Task: estimate the DFT (r2SCAN) result for interstitial N in rhombohedral YZrN$_{2}$ in R$\bar{3}$m, no. 166.
Answer: binding energy of one added N atom -2.44 eV, volume that one added N atom takes up 14.2 Å³ and change of the cell's net moment with one N atom added 0.00 μB

Task: estimate the DFT (r2SCAN) result for interstitial N in rock salt CdS (remark: may include the filling of a band).
Answer: binding energy of one added N atom -2.75 eV

Q: What does DFT (r2SCAN) give for interstitial N in orthorhombic HfTa$_{2}$C$_{2}$ in Immm, no. 71?
A: The binding energy of one added N atom is 2.76 eV, the volume that one added N atom takes up is -1.7 Å³ and the change of the cell's net moment with one N atom added is 0.00 μB.

Task: estimate the DFT (r2SCAN) result for interstitial N in orthorhombic LaNi$_{5}$Ge$_{3}$ in Cmcm, no. 63.
Answer: binding energy of one added N atom -0.59 eV, volume that one added N atom takes up 7.9 Å³ and change of the cell's net moment with one N atom added 0.00 μB

Task: estimate the r²SCAN+rVV10 result for interstitial N in tetragonal PbTe$_{3}$ in P4/mmm, no. 123.
Answer: binding energy of one added N atom -2.17 eV, volume that one added N atom takes up 76.5 Å³ and change of the cell's net moment with one N atom added 0.00 μB

Task: estimate the DFT (r2SCAN) result for interstitial N in hexagonal Pr$_{2}$Zn$_{6}$Si$_{3}$ in P$\bar{6}$2m, no. 189 (remark: 4f moments left out).
Answer: binding energy of one added N atom -0.31 eV, volume that one added N atom takes up 10.4 Å³ and change of the cell's net moment with one N atom added 0.00 μB

Q: What does DFT (r2SCAN) give for interstitial N in orthorhombic Ca$_{2}$Ga$_{3}$ in Fdd2, no. 43?
A: The binding energy of one added N atom is 0.44 eV, the volume that one added N atom takes up is 5.4 Å³ and the change of the cell's net moment with one N atom added is 0.00 μB.

Task: estimate the r²SCAN+rVV10 result for interstitial N in Mg2TeSe in R3m.
Answer: binding energy of one added N atom -2.43 eV, volume that one added N atom takes up -12.3 Å³ and change of the cell's net moment with one N atom added 1 μB

Q: What does DFT (r2SCAN) give for interstitial N in tetragonal NbNi$_{2}$Al$_{5}$ in I4/mmm, no. 139?
A: The binding energy of one added N atom is 0.06 eV, the volume that one added N atom takes up is 4.4 Å³ and the change of the cell's net moment with one N atom added is 0.00 μB.

Q: What does DFT (r2SCAN) give for interstitial N in monoclinic Zr$_{6}$P$_{2}$O in C2/m, no. 12?
A: The binding energy of one added N atom is 4.28 eV, the volume that one added N atom takes up is 0.7 Å³ and the change of the cell's net moment with one N atom added is 0.00 μB.

Q: What does DFT (r2SCAN) give for interstitial N in tetragonal Ba$_{2}$Nb$_{5}$O$_{9}$ in P4/mmm, no. 123?
A: The binding energy of one added N atom is 0.73 eV, the volume that one added N atom takes up is 5.9 Å³ and the change of the cell's net moment with one N atom added is 0.75 μB.

Task: estimate the DFT (r2SCAN) result for interstitial N in monoclinic Sc$_{5}$TiN$_{6}$ in C2/m, no. 12.
Answer: binding energy of one added N atom -2.96 eV, volume that one added N atom takes up 10.6 Å³ and change of the cell's net moment with one N atom added 0.00 μB

Q: What does DFT (r2SCAN) give for interstitial N in tetragonal FeGa$_{3}$ in P4$_{2}$/mnm, no. 136?
A: The binding energy of one added N atom is -1.18 eV, the volume that one added N atom takes up is 11.7 Å³ and the change of the cell's net moment with one N atom added is 1 μB.

Q: What does DFT (r2SCAN) give for interstitial N in orthorhombic TiV$_{3}$C in Pnma, no. 62?
A: The binding energy of one added N atom is 3.57 eV, the volume that one added N atom takes up is 3.1 Å³ and the change of the cell's net moment with one N atom added is 0.00 μB.

Task: estimate the r²SCAN+rVV10 result for interstitial N in monoclinic Hg$_{2}$CdTe$_{3}$ in Cc, no. 9.
Answer: binding energy of one added N atom -3.33 eV, volume that one added N atom takes up 4.2 Å³ and change of the cell's net moment with one N atom added 1 μB